Calculations on a dilute Sn impurity in MnP-type nickel monosilicide with DFT-r2SCAN (remark: it replaces Si; with a chemical potential of -0.31 eV for the replaced atom) yield an E<sub>sol</sub> relative to the pure solute element of 1.08 eV.
Calculations on SrZr(PO<sub>4</sub>)<sub>2</sub> (010) in No. 2 (Sr-terminated, with O beneath) with DFT-r2SCAN yield a surface energy σ of 0.67 J m⁻².
With DFT-r2SCAN, we obtain for Ni<sub>2</sub>CuAl<sub>3</sub> (100) in No. 123 (terminated by half a layer of Al, with Ni<sub>2</sub>Cu beneath) a vacuum work function of 4.23 eV.
Calculations on a Sb vacancy defect (Vac<sub>Sb</sub>) in Sr<sub>4</sub>SbAsO in No. 107 with r2SCAN+rVV10 with HSE06 band edges yield a 0–0 transition energy for electron capture starting from charge state +2 of 1.15 eV, a Franck–Condon shift for electron capture at charge +2 of 0.30 eV, an average phonon energy ⟨ħω⟩ for electron trapping at a defect of charge +2 of 25 meV, a lower-bound Huang-Rhys factor for capture of an electron by the defect with charge +2 of 12.0, a classical activation energy for non-radiative electron capture by a centre of charge +2 of 0.60 eV and a luminescence band maximum for radiative capture of an electron by the defect with charge +2 of 0.85 eV.
Calculations on Zr on La's site in La2SiO5 in P21/c (site 4e at 0.01 0.12 0.23) with r2SCAN with HSE06 band edges yield a (1+/0) thermodynamic transition level above the valence band edge of 5.26 eV, a (1+/0) thermodynamic transition level below the conduction band edge of 0.97 eV, a (0/1-) thermodynamic transition level above the valence band edge of 5.60 eV, a (0/1-) thermodynamic transition level below the conduction band edge of 0.64 eV, a (1-/2-) thermodynamic transition level above the valence band edge of 5.82 eV and a (1-/2-) thermodynamic transition level below the conduction band edge of 0.42 eV.
Calculations on substitutional Ta on the Hf site next to substitutional Sc on the Hf site (Ta<sub>Hf</sub>–Sc<sub>Hf</sub>) in hafnium oxide (HfO<sub>2</sub>) in No. 29 with DFT-r2SCAN (remark: some electrons of Sc_Hf–Ta_Hf(-4) may be the host's own; some electrons of Sc_Hf–Ta_Hf(-5) may be the host's own; Sc_Hf–Ta_Hf(-5) may not be converged) yield a (4-/5-) thermodynamic transition level above the valence band edge of 4.87 eV.
Calculations on substitutional Mg on the La site (Mg<sub>La</sub>) in LaBi<sub>3</sub>Se<sub>6</sub> in No. 11 (at the chemical potential limit most favorable to the defect) with r2SCAN+rVV10 with HSE06 band edges yield a defect formation energy E^f for a mid-gap Fermi level of 1.02 eV.
Calculations on SrZnSbF (100) in No. 129 (SrZnSbF-terminated, with SrZnSbF beneath) with DFT-r2SCAN yield an out-of-plane displacement of outer strontium atoms (positive away from the slab centre) of -0.27 Å, an out-of-plane displacement of outer zinc atoms (positive away from the slab centre) of -0.28 Å, an out-of-plane displacement of outer antimony atoms (positive away from the slab centre) of 0.22 Å and an out-of-plane displacement of outer fluorine atoms (positive away from the slab centre) of -0.17 Å.
With r2SCAN+rVV10, we obtain for HfSe<sub>2</sub>S (001) in No. 11 (terminated by 2 Se, with Hf beneath, from the bulk band edges) a conduction band minimum below the vacuum level of 5.19 eV.
Calculations on Ni<sub>2</sub>Ge<sub>3</sub>O<sub>8</sub> (001) in No. 12 (terminated by half a layer of Ge, with O beneath) with r2SCAN+U yield an atom-projected moment m of the Ni atoms closest to the surface of 1.67 μ_B.
Calculations on the (001) surface of ScRh2Ge in I4/mmm (ending in 2 Rh over ScGe and, on the other side, ending in ScGe over 2 Rh) with DFT-r2SCAN yield a surface energy averaged over both terminations of 1.87 J m⁻² and a mean direction-averaged surface stress (tensile positive) of 1.3 N/m.
Calculations on the (100) surface of Zr3Al2O in P4132 (ending in Zr over Al) with DFT-r2SCAN yield an out-of-plane displacement of outer zirconium atoms (positive away from the slab centre) of -0.10 Å.
Calculations on substitutional N on the O site next to substitutional Al on the Si site (N<sub>O</sub>–Al<sub>Si</sub>) in zirconium silicate (ZrSiO<sub>4</sub>) in No. 141 with DFT-HSE06 yield a binding energy E<sub>b</sub> (isolated defects minus complex) for Al<sub>Si</sub>[1-] + N<sub>O</sub>[0] ⇌ (Al<sub>Si</sub>–N<sub>O</sub>)[1-] of -0.24 eV and a binding energy E<sub>b</sub> (isolated defects minus complex) for Al<sub>Si</sub>[1-] + N<sub>O</sub>[1-] ⇌ (Al<sub>Si</sub>–N<sub>O</sub>)[2-] of -0.88 eV.
With r2SCAN+rVV10, we obtain for TaRhTe<sub>4</sub> in No. 31 a closest interlayer contact distance of 3.83 Å.
Calculations on substitutional Al on the Zn site (Al<sub>Zn</sub>) in zinc thiogallate (ZnGa<sub>2</sub>S<sub>4</sub>) in No. 111 (at the chemical potential limit most favorable to the defect) with r2SCAN with HSE06 band edges yield a defect formation energy E^f for a mid-gap Fermi level of -0.17 eV.
With DFT-r2SCAN, we obtain for La<sub>2</sub>Fe<sub>2</sub>Si<sub>2</sub>C (001) in No. 12 (La-terminated, with Si beneath) a surface energy σ of 0.85 J m⁻².
With DFT-HSE06, we obtain for C<sub>12</sub>H<sub>10</sub>Eu<sub>2</sub>O<sub>16</sub> (1-10) in No. 2 (H-terminated, with half a layer of O and H beneath, from the bulk band edges) an ionisation energy of 7.89 eV.
Calculations on Ca<sub>2</sub>ZrS<sub>4</sub> (010) in No. 55 (S-terminated, with Zr beneath, from the bulk band edges) with DFT-HSE06 yield a conduction band minimum below the vacuum level of 4.40 eV.
With r2SCAN with HSE06 band edges, we obtain for interstitial Nd in NdOCl in P4/nmm a number of unpaired spins in the +3 charge state (4f electrons not counted) of 0.00, a number of unpaired spins in the +2 charge state (4f electrons not counted) of 1, a number of unpaired spins in the +1 charge state (4f electrons not counted) of 2 and a number of unpaired spins in the -2 charge state (4f electrons not counted) of 1.
Calculations on a N vacancy defect (Vac<sub>N</sub>) in Zn<sub>2</sub>GaO<sub>2</sub>N in No. 36 (μ<sub>i</sub> fixed by the host's decomposition phases) with r2SCAN with HSE06 band edges (remark: further charges may be stable) yield an energy of formation for net charge +3 with the electron chemical potential at the VBM of -1.86 eV, an energy of formation for net charge +2 with the electron chemical potential at the VBM of -1.07 eV and an energy of formation for net charge +1 with the electron chemical potential at the VBM of -0.58 eV.
Calculations on a S-on-Mo antisite defect (S<sub>Mo</sub>) in ordered MoSe<sub>1.5</sub>S<sub>0.5</sub> in No. 156 (under growth conditions most conducive to the defect, on the 1a site at (0, 0, 0)) with r2SCAN+rVV10 with HSE06 band edges (remark: further charges may be stable) yield a defect formation energy E^f for a mid-gap Fermi level of 3.60 eV.
With DFT-HSE06, we obtain for a Cu-on-In antisite defect (Cu<sub>In</sub>) in CuInSiS<sub>4</sub> in No. 82 (remark: further charges may be stable) a (0/1-) thermodynamic transition level above the valence band edge of 0.53 eV, a (0/1-) thermodynamic transition level below the conduction band edge of 2.19 eV, a (1-/2-) thermodynamic transition level above the valence band edge of 1.58 eV and a (1-/2-) thermodynamic transition level below the conduction band edge of 1.14 eV.
Calculations on a random mixed crystal of Hf<sub>0.25</sub>Zr<sub>0.75</sub>SiO<sub>4</sub> in No. 141 with DFT-r2SCAN yield a mixing energy of 0.1 meV atom⁻¹, an interaction parameter Ω of 0.004 eV per shared site, a calculated density of 5.21 g/cm³ and a volume expansion relative to Vegard's rule of 0.0 %.
Calculations on F on S's site in WS2 in P-6m2 (site 2h at 1/3 2/3 0.08) with DFT-HSE06 yield a (1+/0) thermodynamic transition level above the valence band edge of 0.69 eV, a (1+/0) thermodynamic transition level below the conduction band edge of 0.99 eV, a (0/1-) thermodynamic transition level above the valence band edge of 1.56 eV and a (0/1-) thermodynamic transition level below the conduction band edge of 0.12 eV.